{"formula": "Pr2Ga", "sg": "Pnma", "xc": "DFT-r2SCAN", "Pr 5d orbital occupancy per atom": 2.2, "occupied Pr 5d band centre relative to EF [eV]": -1.41, "Ga 4s orbital occupancy per atom": 1.2, "occupied Ga 4s band centre relative to EF [eV]": -6.01, "Ga 4p orbital occupancy per atom": 2.2, "occupied Ga 4p band centre relative to EF [eV]": -1.53}
{"formula": "Fe5Si", "sg": "Cmmm", "xc": "DFT-r2SCAN", "Fe 3d orbital occupancy per atom": 6.8, "occupied Fe 3d band centre relative to EF [eV]": -2.57, "Si 3p orbital occupancy per atom": 3.2, "occupied Si 3p band centre relative to EF [eV]": -4.70}
{"formula": "Pd4Pt3Ga", "sg": "C2/m", "xc": "DFT-r2SCAN", "Pd 4d orbital occupancy per atom": 9.3, "occupied Pd 4d band centre relative to EF [eV]": -2.81, "Pt 5d orbital occupancy per atom": 9.0, "occupied Pt 5d band centre relative to EF [eV]": -2.98, "Ga 4s orbital occupancy per atom": 1.1, "occupied Ga 4s band centre relative to EF [eV]": -7.26}
{"formula": "YSc2ZrSb2", "sg": "I4mm", "xc": "DFT-r2SCAN", "Y 4d orbital occupancy per atom": 2.3, "occupied Y 4d band centre relative to EF [eV]": -2.07, "Sc 3d orbital occupancy per atom": 2.0, "occupied Sc 3d band centre relative to EF [eV]": -1.35, "Zr 4d orbital occupancy per atom": 3.1, "occupied Zr 4d band centre relative to EF [eV]": -1.61}